Computed values

According to rev-vdW-DF2//r2SCAN+rVV10, an inhibitor layer of methoxytrimethylsilane (bound by SiMe3(OMe) → SiC4H11O* + ½ H2) on clean (110) surface of tungsten (simulation cell cross-section 1.48 nm²) (remark: r2SCAN+rVV10 missed its lab check on layers' densities and losses; a molecule has in effect broken) has a saturated surface coverage, with filling stopped when sites run out or the energy gain per further molecule is more than 0.9 eV below that of the first of 2.7 molecules per nm².

At the RPBE//r2SCAN+rVV10 level, an inhibitor layer of N,N-dimethylaniline (bound by PhNMe2 → C8H10N* + ½ H2) on clean (0001) surface of ruthenium (simulation cell cross-section 1.57 nm²) (remark: r2SCAN+rVV10 missed its lab check on layers' densities and losses) shows a saturated surface coverage, with filling stopped when sites run out or the energy gain per further molecule is more than 2.0 eV below that of the first of 1.9 molecules per nm².